First-principles data

We ran GGA-PBEsol on baddeleyite titanium dioxide(0 1 0) surface (4.9 Å film) and found that its valence band maximum below the vacuum level is 6.7 eV. As measured, TiO2 (anatase, I41/amd) has an ionisation energy of 7.3 eV (valence band maximum relative to vacuum).

We ran GGA-PBEsol on the (100) surface of Cu3Si [I4/mmm] (5.4 Å film) and found that its specific surface energy is 1.7 J m⁻².

When CuInPI(11-20) surface [No. 160] (18.6 Å film) is calculated with LDA, the calculated bandgap energy is 0.8 eV.

We ran revPBE on a VCrMo₂N₄(112̄0) slab [P3̄m1, no. 164] (slab thickness = 7.0 Å) (remark: doubtful) and found that its electronic DOS in a window of about ±0.2 eV centered on the Fermi energy is 0.706 states/eV per atom.